Calculated properties

* CH3NC* → CH2NC* + H* on the Sc/Si-terminated ScSi(010) surface (lattice constants c < a < b): RPBE//rev-vdW-DF2 activation barrier from the adsorbed reactant 1.16 eV
* SiH3SiH2SiH2* dissociation to SiH2SiH2* + SiH3* on NiSi2(111)-Si: RPBE//rev-vdW-DF2 activation barrier from the adsorbed reactant 1.03 eV
* dissociation of adsorbed AlH into adsorbed Al and H on Ir(111): optB88-vdW//rev-vdW-DF2 (remark: the same calculation in rev-vdW-DF2 missed its lab check; an earlier saddle may be higher) activation barrier from the adsorbed reactant 0.22 eV
* the reaction BHCl2* → BHCl* + Cl* on Rh(111): optB88-vdW//rev-vdW-DF2 (remark: the same calculation in rev-vdW-DF2 missed its lab check; further bonds break past the saddle) activation barrier from the adsorbed reactant 0.12 eV, energy of the transition state relative to the gas-phase reactant -1.50 eV
* surface reaction CCCHCO_ads → CHCO_ads + C2_ads over W(110): r2SCAN+rVV10//rev-vdW-DF2 (remark: the same calculation in rev-vdW-DF2 missed its lab check) activation barrier from the adsorbed reactant 0.74 eV
* cyclo[C(CHCH)CHCHCHCHCH]* + * → cyclo[C(CCH)CHCHCHCHCH]* + H* over Mo(110): optB88-vdW//rev-vdW-DF2 (remark: the same calculation in rev-vdW-DF2 missed its lab check) activation barrier from the adsorbed reactant 0.56 eV
* the reaction MoH* → Mo* + H* on Si-terminated Mo3Si(110): RPBE//rev-vdW-DF2 activation barrier from the adsorbed reactant 0.46 eV
* the reaction CH3* → CH2* + H* on Ru(10-11): optB88-vdW//rev-vdW-DF2 (remark: the same calculation in rev-vdW-DF2 missed its lab check) activation barrier from the adsorbed reactant 0.48 eV
* Cp-to-CHCHCHCHCH conversion on Co(0001) (both species adsorbed): r2SCAN+rVV10//rev-vdW-DF2 (remark: the same calculation in rev-vdW-DF2 missed its lab check) activation barrier from the adsorbed reactant 0.94 eV
* reaction Ti(CH3)CpCl2* → TiCpCl2* + CH3* on Al-terminated Al3Ti(110): r2SCAN+rVV10//rev-vdW-DF2 (remark: the same calculation in rev-vdW-DF2 missed its lab check; the barrier may be far too high, as the path may not begin at the reactant's lowest pose; only an estimate, as no saddle converged) activation barrier from the adsorbed reactant 0.45 eV
* the reaction SiH3F* → SiH3* + F* on Si-terminated hexagonal MoSi2(10-11): optB88-vdW//rev-vdW-DF2 (remark: the same calculation in rev-vdW-DF2 missed its lab check) activation barrier from the adsorbed reactant 0.84 eV, energy of the transition state relative to the gas-phase reactant 0.53 eV
* dissociation of adsorbed CH2C(O)CHO into adsorbed CH2C(O)CO and H on Cu(111): r2SCAN+rVV10//rev-vdW-DF2 (remark: the same calculation in rev-vdW-DF2 missed its lab check) activation barrier from the adsorbed reactant 0.89 eV
* the reaction AlH(CH3)2* → AlH(CH3)* + CH3* on Al/Ni-terminated NiAl(110): rev-vdW-DF2 (remark: this method missed its lab check) activation barrier from the adsorbed reactant 0.39 eV, energy of the transition state relative to the gas-phase reactant -1.40 eV
* BC* → B* + C* on RuAl(100) (Al-terminated): RPBE//rev-vdW-DF2 activation barrier from the adsorbed reactant 1.96 eV
* Si2Cl6_ads → 2 SiCl3_ads on PtSi(011) (Si-term., b < a < c): RPBE//rev-vdW-DF2 (remark: DFT didn't follow the whole path; the reactant is unbound in this method, so this means little) activation barrier from the adsorbed reactant 0.94 eV
* the reaction SiCl2OC(CH3)(CHC(CH3)(O))* → acac* + SiCl2* on Ni/Si-terminated NiSi(010) (axes b < a < c), acac: acetylacetonate: RPBE//rev-vdW-DF2 (remark: the barrier may be too low, as DFT didn't follow the whole path) activation barrier from the adsorbed reactant 0.53 eV
* the reaction cyclo[CH2CH2CH2CH2CH2]* → cyclo[CH2CH2CH2CH2CH]* + H* on Al-terminated θ-CuAl2(001): optB88-vdW//rev-vdW-DF2 (remark: the same calculation in rev-vdW-DF2 missed its lab check) activation barrier from the adsorbed reactant 1.34 eV, energy of the transition state relative to the gas-phase reactant 0.87 eV
* elementary step MoO2(HCl)NCl* → MoO2NCl* + HCl* on the Mo/N termination of β-Mo2N(001): rev-vdW-DF2 (remark: this method missed its lab check; only an estimate, as no saddle converged) activation barrier from the adsorbed reactant 0.20 eV
* AlH(CH3)2Cl(ads) → Al(CH3)2Cl(ads) + H(ads) on Al-terminated γ-TiAl(110): RPBE//rev-vdW-DF2 (remark: a bond is so stretched that an adsorbate may be little more than its pieces; the saddle has no imaginary mode on a rigid slab) activation barrier from the adsorbed reactant 0.00 eV
* reaction Ti(CH3NCH2)(N(CH3)2)* → Ti(N(CH3)2)* + CH3NCH2* on Si-terminated C49-TiSi2(021) (axes a < c < b): optB88-vdW//rev-vdW-DF2 (remark: the same calculation in rev-vdW-DF2 missed its lab check) activation barrier from the adsorbed reactant 0.92 eV
* CH3OH* → CH3* + OH* on Al/Co-terminated CoAl(110): RPBE//rev-vdW-DF2 (remark: the program warned about an electronic state) activation barrier from the adsorbed reactant 1.27 eV, energy of the transition state relative to the gas-phase reactant 1.15 eV
* TaNCl3_ad → TaCl3_ad + N_ad on TaN(10-11) (ε phase, N termination): optB88-vdW//rev-vdW-DF2 (remark: the same calculation in rev-vdW-DF2 missed its lab check; the saddle is mainly another motion than the bond's breaking) activation barrier from the adsorbed reactant 1.73 eV
* OH* + * → H* + O* on Si-terminated TaSi2(10-12), with * a surface site: optB88-vdW//rev-vdW-DF2 (remark: the same calculation in rev-vdW-DF2 missed its lab check) activation barrier from the adsorbed reactant 0.80 eV
* the reaction COOH* → CO2* + H* on Si-terminated NbSi2(10-12): r2SCAN+rVV10//rev-vdW-DF2 (remark: the same calculation in rev-vdW-DF2 missed its lab check) activation barrier from the adsorbed reactant 0.86 eV
* Ir(PF3)3* → Ir(PF3)2* + PF3* over the Si-terminated (011) facet of IrSi (b < a < c): RPBE//rev-vdW-DF2 (remark: the saddle has no imaginary mode on a rigid slab) activation barrier from the adsorbed reactant 0.78 eV